Simulation summary

wurtzite AlN [P63mc], Be on Al's site next to interstitial H, in its lowest form at each charge by HSE (remark: not checked against measurements) => lowest principal value of the elastic dipole (positive if it expands the crystal) (charge 0) -3.5 eV, middle principal value of the elastic dipole (positive if it expands the crystal) (charge 0) -3.5 eV, highest principal value of the elastic dipole (positive if it expands the crystal) (charge 0) 5.7 eV
4H-SiC [P63mc], Si on C's site next to interstitial H, in its lowest form at each charge by DD-r2SCAN (remark: not checked against measurements) => lowest principal value of the elastic dipole (positive if it expands the crystal) (charge +1, Fermi level at the valence band top) 20.1 eV, middle principal value of the elastic dipole (positive if it expands the crystal) (charge +1, Fermi level at the valence band top) 24.1 eV, highest principal value of the elastic dipole (positive if it expands the crystal) (charge +1, Fermi level at the valence band top) 25.3 eV
diamond-cubic Ge [Fd-3m], Ni on Ge's site, in its lowest form at each charge by DD-r2SCAN (remark: the spin is unsure) => lowest principal value of the elastic dipole (positive if it expands the crystal) (charge 0) -7.1 eV, middle principal value of the elastic dipole (positive if it expands the crystal) (charge 0) -1.5 eV, highest principal value of the elastic dipole (positive if it expands the crystal) (charge 0) -1.5 eV
rutile GeO2, Ge-site Au, most stable geometry for each charge state by DD-r2SCAN (remark: the supercell may bias an open shell's anisotropy; not checked against measurements) => lowest principal value of the elastic dipole (positive if it expands the crystal) (charge 0) 10.5 eV, middle principal value of the elastic dipole (positive if it expands the crystal) (charge 0) 16.6 eV, highest principal value of the elastic dipole (positive if it expands the crystal) (charge 0) 21.7 eV
theta-Al2O3 [#12], Si–Ga complex (Si_Al–Ga_Al), most stable geometry for each charge state by r²SCAN (remark: not checked against measurements) => lowest principal value of the elastic dipole (positive if it expands the crystal) (charge -1, Fermi level at the valence band top) -1.1 eV, middle principal value of the elastic dipole (positive if it expands the crystal) (charge -1, Fermi level at the valence band top) 11.1 eV, highest principal value of the elastic dipole (positive if it expands the crystal) (charge -1, Fermi level at the valence band top) 14.1 eV
beta-Ga2O3 [C2/m], Fe on Ga's site next to Zr on Ga's site, in its lowest form at each charge by DD-r2SCAN (remark: the supercell may bias an open shell's anisotropy; not checked against measurements) => lowest principal value of the elastic dipole (positive if it expands the crystal) (charge +1, Fermi level at the valence band top) 11.7 eV, middle principal value of the elastic dipole (positive if it expands the crystal) (charge +1, Fermi level at the valence band top) 13.4 eV, highest principal value of the elastic dipole (positive if it expands the crystal) (charge +1, Fermi level at the valence band top) 14.0 eV
alpha-Ti, vacancy–Nb complex (Vac_Ti–Nb_Ti), lowest-energy state along the hop path by GGA-PBEsol (remark: a rival form or path lies close; this method missed its lab check) => lowest principal value of the elastic dipole (positive if it expands the crystal) -4.6 eV, middle principal value of the elastic dipole (positive if it expands the crystal) -4.6 eV, highest principal value of the elastic dipole (positive if it expands the crystal) -3.6 eV
Si, vacancy–Bi complex (Vac_Si–Bi_Si), most stable geometry for each charge state by DD-r2SCAN (remark: the spin is unsure) => lowest principal value of the elastic dipole (positive if it expands the crystal) (charge 0) -1.2 eV, middle principal value of the elastic dipole (positive if it expands the crystal) (charge 0) 2.1 eV, highest principal value of the elastic dipole (positive if it expands the crystal) (charge 0) 3.9 eV
A-La2O3, Au interstitial, lowest-energy state along the hop path by r²SCAN (remark: a rival form or path lies close; not checked against measurements) => lowest principal value of the elastic dipole (positive if it expands the crystal) (charge +1, Fermi level at the valence band top) 12.6 eV, middle principal value of the elastic dipole (positive if it expands the crystal) (charge +1, Fermi level at the valence band top) 14.4 eV, highest principal value of the elastic dipole (positive if it expands the crystal) (charge +1, Fermi level at the valence band top) 31.0 eV
c-BN, S–O complex (S_N–O_N), most stable geometry for each charge state by r²SCAN (remark: the pair may not be bound; not checked against measurements) => lowest principal value of the elastic dipole (positive if it expands the crystal) (charge +2, Fermi level at the valence band top) 23.7 eV, middle principal value of the elastic dipole (positive if it expands the crystal) (charge +2, Fermi level at the valence band top) 26.1 eV, highest principal value of the elastic dipole (positive if it expands the crystal) (charge +2, Fermi level at the valence band top) 26.6 eV
rhombohedral LaAlO3 [#167], Mn interstitial, lowest-energy state along the hop path by HSE (remark: rough, as the host's stress is far from linear; a rival form or path lies close; the supercell may bias an open shell's anisotropy; not checked against measurements) => lowest principal value of the elastic dipole (positive if it expands the crystal) (charge 0) 10.2 eV, middle principal value of the elastic dipole (positive if it expands the crystal) (charge 0) 16.0 eV, highest principal value of the elastic dipole (positive if it expands the crystal) (charge 0) 23.3 eV
α-quartz SiO2 [P3221], vacancy of Si next to interstitial H, in its lowest form at each charge by HSE (remark: depends on the cell's size; not checked against measurements) => lowest principal value of the elastic dipole (positive if it expands the crystal) (charge -1, Fermi level at the valence band top) -27.1 eV, middle principal value of the elastic dipole (positive if it expands the crystal) (charge -1, Fermi level at the valence band top) -7.4 eV, highest principal value of the elastic dipole (positive if it expands the crystal) (charge -1, Fermi level at the valence band top) 2.7 eV
GaAs, Fe interstitial, most stable geometry for each charge state by HSE => lowest principal value of the elastic dipole (positive if it expands the crystal) (charge +2, Fermi level at the valence band top) 7.5 eV, middle principal value of the elastic dipole (positive if it expands the crystal) (charge +2, Fermi level at the valence band top) 7.5 eV, highest principal value of the elastic dipole (positive if it expands the crystal) (charge +2, Fermi level at the valence band top) 8.1 eV
sinoite (Si2N2O), Cl interstitial, lowest-energy state along the hop path by r²SCAN (remark: not checked against measurements) => lowest principal value of the elastic dipole (positive if it expands the crystal) (charge +1, Fermi level at the valence band top) 3.4 eV, middle principal value of the elastic dipole (positive if it expands the crystal) (charge +1, Fermi level at the valence band top) 5.9 eV, highest principal value of the elastic dipole (positive if it expands the crystal) (charge +1, Fermi level at the valence band top) 6.9 eV
ordered Hf0.5Zr0.5O2 [#7], Ti–Ga complex (Ti_Hf–Ga_Hf), alloy with ordered site occupancies, energetically preferred defect structure taken separately for each charge by r²SCAN (remark: not checked against measurements) => lowest principal value of the elastic dipole (positive if it expands the crystal) (charge -1, Fermi level at the valence band top) -7.8 eV, middle principal value of the elastic dipole (positive if it expands the crystal) (charge -1, Fermi level at the valence band top) -4.2 eV, highest principal value of the elastic dipole (positive if it expands the crystal) (charge -1, Fermi level at the valence band top) 2.1 eV
ZnSe, N–Li complex (N_Se–Li_Zn), most stable geometry for each charge state by r²SCAN (remark: the pair may not be bound; not checked against measurements) => lowest principal value of the elastic dipole (positive if it expands the crystal) (charge -2, Fermi level at the valence band top) -11.2 eV, middle principal value of the elastic dipole (positive if it expands the crystal) (charge -2, Fermi level at the valence band top) -11.2 eV, highest principal value of the elastic dipole (positive if it expands the crystal) (charge -2, Fermi level at the valence band top) -9.7 eV
ZnO, S–Cu complex (S_O–Cu_Zn), most stable geometry for each charge state by HSE (remark: not checked against measurements) => lowest principal value of the elastic dipole (positive if it expands the crystal) (charge +2, Fermi level at the valence band top) 15.3 eV, middle principal value of the elastic dipole (positive if it expands the crystal) (charge +2, Fermi level at the valence band top) 22.2 eV, highest principal value of the elastic dipole (positive if it expands the crystal) (charge +2, Fermi level at the valence band top) 24.0 eV
GaN, Ca–Be complex (Ca_Ga–Be_Ga), most stable geometry for each charge state by DD-r2SCAN (remark: not checked against measurements) => lowest principal value of the elastic dipole (positive if it expands the crystal) (charge 0) -0.3 eV, middle principal value of the elastic dipole (positive if it expands the crystal) (charge 0) 4.2 eV, highest principal value of the elastic dipole (positive if it expands the crystal) (charge 0) 12.4 eV
HfO2 [Pca21], La on Hf's site next to a vacancy of O, in its lowest form at each charge by HSE (remark: the supercell may bias an open shell's anisotropy; not checked against measurements) => lowest principal value of the elastic dipole (positive if it expands the crystal) (charge 0) 9.7 eV, middle principal value of the elastic dipole (positive if it expands the crystal) (charge 0) 12.5 eV, highest principal value of the elastic dipole (positive if it expands the crystal) (charge 0) 14.3 eV
cubic CaF2 [#225], Na–La complex (Na_Ca–La_Ca), most stable geometry for each charge state by r²SCAN (remark: the supercell may bias an open shell's anisotropy; not checked against measurements) => lowest principal value of the elastic dipole (positive if it expands the crystal) (charge +1, Fermi level at the valence band top) 3.7 eV, middle principal value of the elastic dipole (positive if it expands the crystal) (charge +1, Fermi level at the valence band top) 8.1 eV, highest principal value of the elastic dipole (positive if it expands the crystal) (charge +1, Fermi level at the valence band top) 8.3 eV
rutile SnO2, vacancy–Sb complex (Vac_O–Sb_Sn), most stable geometry for each charge state by DD-r2SCAN (remark: the pair may not be bound; not checked against measurements) => lowest principal value of the elastic dipole (positive if it expands the crystal) (charge +3, Fermi level at the valence band top) -7.3 eV, middle principal value of the elastic dipole (positive if it expands the crystal) (charge +3, Fermi level at the valence band top) 4.4 eV, highest principal value of the elastic dipole (positive if it expands the crystal) (charge +3, Fermi level at the valence band top) 6.7 eV
monoclinic ZrO2, Cl–C complex (Cl_O–C_O), most stable geometry for each charge state by DD-r2SCAN (remark: not checked against measurements) => lowest principal value of the elastic dipole (positive if it expands the crystal) (charge +3, Fermi level at the valence band top) -2.4 eV, middle principal value of the elastic dipole (positive if it expands the crystal) (charge +3, Fermi level at the valence band top) 12.6 eV, highest principal value of the elastic dipole (positive if it expands the crystal) (charge +3, Fermi level at the valence band top) 19.1 eV
MgO, N–Li complex (N_O–Li_Mg), most stable geometry for each charge state by r²SCAN (remark: the supercell may bias an open shell's anisotropy; not checked against measurements) => lowest principal value of the elastic dipole (positive if it expands the crystal) (charge -1, Fermi level at the valence band top) 2.8 eV, middle principal value of the elastic dipole (positive if it expands the crystal) (charge -1, Fermi level at the valence band top) 3.5 eV, highest principal value of the elastic dipole (positive if it expands the crystal) (charge -1, Fermi level at the valence band top) 3.5 eV
bixbyite Sc2O3, vacancy–Ge complex (Vac_Sc–Ge_Sc), lowest-energy state along the hop path by r²SCAN (remark: a rival form or path lies close; not checked against measurements) => lowest principal value of the elastic dipole (positive if it expands the crystal) (charge -2, Fermi level at the valence band top) -1.0 eV, middle principal value of the elastic dipole (positive if it expands the crystal) (charge -2, Fermi level at the valence band top) 0.5 eV, highest principal value of the elastic dipole (positive if it expands the crystal) (charge -2, Fermi level at the valence band top) 4.7 eV